| Compound | Space group | System | Functional | Volume [Å³ per atom] |
|---|---|---|---|---|
| K4Ta3NbO12 | Im-3m | +1% biaxial strain in the (111) plane | DFT (r2SCAN) | 12.9 |
| PdNi2 | P-3m1 | +0.75% biaxial strain in the (0001) plane | DFT (PBEsol) | 12.1 |
| MnCuCo4Sn2 | P4/mmm | +1.5% biaxial strain in the (001) plane | PET-OMat-S (machine-learned potential) | 13.5 |
| BaPdGa | P2_1/c | - | DFT (PBEsol) | 26.0 |
| Nb2Mn3Co | R-3m | - | DFT (PBEsol) | 12.6 |
| PrAgAl3 | I4mm | +1.5% biaxial strain in the (100) plane | DFT (r2SCAN) | 21.1 |
| Mg3Sc4Al | P4/mmm | - | SevenNet-0 (machine-learned potential) | 22.4 |
| Co9Cu5 | Amm2 | - | SevenNet-0 (machine-learned potential) | 11.2 |